According to CCSD(T)//ωB97X-D3(BJ), dissociative electron ionisation of an isolated InHF molecule giving neutral InF, H⁺ and 2 outgoing electrons (remark: not checked against measurements) has a thermochemical threshold at 0 K of 14.24 eV.

At the B2GP-PLYP-D3(BJ)//ωB97X-D3(BJ) level, the gas-phase dissociative electron attachment e⁻ + Ru(allyl)Br → Ru(allyl) + Br⁻ (remark: not checked against measurements) shows a thermochemical threshold at 0 K of 0.35 eV.

According to B2GP-PLYP-D3(BJ)//ωB97X-D3(BJ), dissociative electron capture by AgS yielding Ag⁻ + S in the gas phase (remark: not checked against measurements) has a thermochemical threshold at 0 K of 1.07 eV.

At the B2GP-PLYP-D3(BJ)//ωB97X-D3(BJ) level, the gas-phase dissociative ionization e⁻ + Al(OEt)3 → Al(OEt)2 + OEt⁺ (rearranged) + 2 e⁻ (remark: not checked against measurements) shows a thermochemical threshold at 0 K of 11.20 eV.